crystal & space group & system & method & remark & result \\
\hline
Hf$_{2}$NiP & P2$_{1}$/m, no. 11 & r2SCAN cell and atomic positions, with c > a > b & DFT-HSE06 & - & resistivity times electron mean free path (same λ for all states, from the directional mean of the conductivity) 21.9 ×10⁻¹⁶ Ω m² \\
the gas-phase dissociative electron attachment e⁻ + Me2S2 → CH3SSCH2⁻ + H & - & parent molecule: dimethyl disulfide & CCSD(T)//ωB97X-D3(BJ) & not checked against measurements & thermochemical threshold at 0 K 2.44 eV \\
a-Si$_{3}$N$_{4}$ surface bearing 4.3 NH$_{2}$ groups and 4.3 NH groups per nm² & - & reaction C2H7ClNSi* + H* → C2H8ClNSi at a full inhibitor layer of dichlorodimethylsilane (bound by SiMe2Cl2 + H* → SiC2H6Cl* + HCl; 2.6 per nm²), slab cell with a surface area of 1.16 nm² & transition-state theory on r2SCAN+rVV10 & this method missed its lab check on layers' densities and losses; its edge-sharing tetrahedra may be unusually reactive; one patch of a glass that a learned potential made; the adsorbed product is no minimum; the loss may only thin the layer; the products lie above the transition state; the slab has a lower form & log10 of net reaction events per site per second at 150 °C, disregarding competing reactions -21.2; log10 of net reaction events per site per second at 250 °C, disregarding competing reactions -13.5; log10 of net reaction events per site per second at 350 °C, disregarding competing reactions -8.3; log10 of net reaction events per site per second at 450 °C, disregarding competing reactions -4.6 \\
dissociative ionization of gas-phase AlHBr$_{2}$ by electron impact to give AlBr$_{2}$⁺ + H + 2e⁻ & - & - & B2GP-PLYP-D3(BJ)//ωB97X-D3(BJ) & not checked against measurements & thermochemical threshold at 0 K 10.92 eV \\
breakdown of W(CH$_{3}$)Br already adsorbed on tungsten (110) into WBr* and CH$_{3}$* & - & - & harmonic transition-state theory on RPBE//rev-vdW-DF2 & - & log10 of the forward rate constant in s⁻¹ at 200 °C 2.9; log10 of the forward rate constant in s⁻¹ at 300 °C 4.6; log10 of the forward rate constant in s⁻¹ at 400 °C 5.9; log10 of the reverse rate constant in s⁻¹ at 300 °C, per site at unit coverages 4.6 \\
isolated neutral Tc–Sn diatomic system & - & lowest-lying state found, taken as positive with the positive pole at Sn & scalar-relativistic r2SCAN & - & electric dipole moment at an internuclear distance of 0.8 Å -1.11 D; electric dipole moment at an internuclear distance of 0.9 Å -1.49 D; electric dipole moment at an internuclear distance of 1 Å -1.59 D; electric dipole moment at an internuclear distance of 1.1 Å -1.10 D; electric dipole moment at an internuclear distance of 1.2 Å -0.67 D; electric dipole moment at an internuclear distance of 1.3 Å -0.68 D \\
the gas-phase ion-pair formation e⁻ + AlMe2(acac) → AlMe2⁺ + acac⁻ + e⁻ & - & acac: acetylacetonato & PBE0-D3(BJ)//ωB97X-D3(BJ) & not checked against measurements & thermochemical threshold at 0 K 9.25 eV \\
InGaZnO4 (R3m) with Sc on 25% of the Zn sites (3.1×10²¹ cm⁻³) & - & crystal with Ga and Zn in separate layers, periodic array of neutral dopants, at the undoped r2SCAN lattice, no spin-orbit coupling & LAK on r2SCAN geometries & the same calculation in HSE06 missed its lab check & electron optical effective mass 0.648 m₀; bare free-carrier plasmon energy 2.56 eV \\